At the HSE06 level, a (10-10)-oriented film of La6AlSb2 (~7 Å thick, indexed on the ordered crystal's axes, outermost La replaced by Y) shows a calculated band gap of 0.00 eV.
At the HSE06 level, the (100) face of tetragonal NiAgCu5 (space group I4mm) (film thickness 3.9 Å) shows a density of states within about 0.2 eV of the Fermi level of 0.296 states/eV per atom, a spin polarisation near the Fermi level of -2.22 % and a largest spin moment on one atom of 1.020 μB.